CH3CH2CH* → CH3CH2C* + H* on Ru(10-11); harmonic transition-state theory on r²SCAN+rVV10//rev-vdW-DF2 (remark: the same calculation in rev-vdW-DF2 missed its lab check on barriers); log10 of the forward rate constant in s⁻¹ (200 °C) 11.6; log10 of the forward rate constant in s⁻¹ (300 °C) 11.9; log10 of the forward rate constant in s⁻¹ (400 °C) 12.1; log10 of the backward rate constant in s⁻¹ (300 °C, per site at unit coverages) 2.2